formula & space group & system & theory & remark & result & experiment \\
\hline
CrMnAsP & No. 4 & 2 + 2 superlattice & r²SCAN & - & density of states within about 0.4 eV of the Fermi level 0.428 states/eV per atom; spin polarisation near the Fermi level -44.72 %; largest spin moment on one atom 2.558 μB & - \\
ordered BaLaCuSe₁.₅S₁.₅ & No. 2 & 2 + 2 superlattice & HSE & - & theoretical band gap 1.76 eV & - \\
VZnAlGa & No. 119 & 1 + 1 superlattice & MS-PBEl & doubtful: it includes the strain energy of another functional's geometry & formation energy -0.18 eV per atom & - \\
SrPbH₂O₂ClBr & No. 156 & 1 + 1 superlattice & LDA & - & hole mass (harmonic mean over directions) 1.814 m_e & - \\
CsKRuI6 & F-43m & 1 + 1 superlattice & r2SCAN-L & - & theoretical band gap 0.00 eV & - \\
SnSe & No. 11 & - & GW (G0W0@PBEsol) & - & theoretical band gap 0.49 eV & SnSe (orthorhombic, Pnma): band gap 0.9 eV \\
Al2Si2SbP & Pc & 2 + 2 superlattice & GGA-PBEsol & - & theoretical band gap 0.43 eV & - \\
LaTaFeSn2 & Cmme & 1 + 1 superlattice & GGA-PBEsol & - & volume 22.2 Å³ per atom & - \\